DFT results

tetragonal Fe5AlSi4 (P4/mmm) by r²SCAN → volume 10.4 Å³/atom
AgAs6 (R-3) by r²SCAN → magnetic moment 0.00 μB/atom
bcc SF6 (Im-3m) by r2SCAN+rVV10 → magnetic moment 0.00 μB/atom
FeCoSi2 (P21) by r²SCAN → volume 10.7 Å³/atom
CsSbP2S6 (P3), (0001) surface by r2SCAN+rVV10 → surface energy 0.23 J/m2
D8₈ Mn5Si3, (10-12) face by r²SCAN → surface energy 1.73 J/m2
Cu2AuPSe4 (I-42m) by r²SCAN → magnetic moment 0.00 μB/atom
K3LiSi4 (P21/c) by r²SCAN → bulk modulus 17 GPa
Th3P4 (I-43d), temperature: 600, bands: hse06, carriers: electrons, doping: 19 by r2SCAN's bands fitted to HSE06's (with spin-orbit coupling) → band gap of the bands used, in HSE06 with spin-orbit coupling 0.51 eV
monoclinic As2Te2Se (P2_1), temperature: 300 by derived from AMSET without the carriers' screening of phonons (r2SCAN's bands fitted to HSE06's, with spin-orbit coupling), and from the phonons' Boltzmann equation (r2SCAN+rVV10) → peak figure of merit with electrons at 600 K for the lattice scaled from 300 K 2.01
tetragonal MgZr2N3 (I4_1/amd) by r²SCAN → magnetic moment 0.00 μB/atom
tetragonal Li3MgHf8Zr4N16 (I4/mmm) by PBEsol → formation energy -1.72 eV/atom
cubic Sr2TiGeO6 (Fm-3m) by PBE0 → formation energy -2.82 eV/atom
cubic Mg3CdS4 (Pm-3m), wavelength: 193 by HSE06 with independent particles → absorption coefficient at 193 nm on HSE06's bands 99.96 per μm, electronic permittivity by independent particles on HSE06's bands 5.43
D03 Fe3Co (Fm-3m), (210) surface by r²SCAN → surface energy 2.75 J/m2
tetragonal In2BiTe (P4/mmm), (111) face by r2SCAN+rVV10 → surface energy 0.51 J/m2
rock-salt PbS by HSEsol → computed band gap 0.60 eV [measured: band gap = 0.4 eV (galena)]
monoclinic Hg2WO4 (C2/c), (010) face by r²SCAN → surface energy 0.28 J/m2
PtS2 (Cmmm) by r2SCAN+rVV10 → formation energy 0.06 eV/atom [measured: PtS2 (P-3m1): formation enthalpy = -108.8 kJ/mol]
hexagonal YAs (P6_3/mmc), (10-10) face by r²SCAN → work function 4.15 eV
NaLaCo4P4 (P4/mmm) by r²SCAN → bulk modulus 104 GPa
orthorhombic CuHg2GaTe4 (Pmn2_1), (210) face by r2SCAN+rVV10 → surface energy 0.31 J/m2
tetragonal PoO2 (P4_2/mmc), start: HSE06 by G0W0@HSE06 with spin-orbit coupling → margin of the class by G0W0 0.07 eV, inversion energy by G0W0 (negative if inverted) 0.07 eV
monoclinic HgZnSi2As3P (Pc) by r2SCANh, of the electrons alone, at long wavelengths → birefringence 0.035, refractive index 3.373
cubic Sr4TiTa3O12 (Im-3m) by r²SCAN → width of the clear window above the lowest plasmon 0.37 eV, width of the hyperbolic range of photon energy 0.00 eV, chroma C* 62, lightness L* 37, redness a* 55, yellowness b* 28
rhombohedral Hf3CN (R3m) by r2SCAN, with independent particles → film's extinction coefficient k at 193 nm 1.67, film's refractive index n at 193 nm 2.19
tetragonal SrLaNiO4 (I4mm), wavelength: 555, thickness: 200 by r2SCAN, for the best-conducting or the mean polarisation → photon energy at which transitions between bands give an ε2 of 1 for the best-conducting or the mean polarisation 0.35 eV
RbAgAu4 (Cmmm) by r²SCAN → resistivity at 300 K 13.2 μΩ cm
orthorhombic NiSi (Pmmn) by r²SCAN → magnetic moment 0.00 μB/atom
NH4Ga4F12 (I-43m) by r²SCAN → shear modulus 51 GPa, Young's modulus 131 GPa
cubic CsPaO3 (Pm-3m) by r²SCAN → computed least direct gap 3.32 eV
Nb4SiC3 MAX phase by r²SCAN → bulk modulus 253 GPa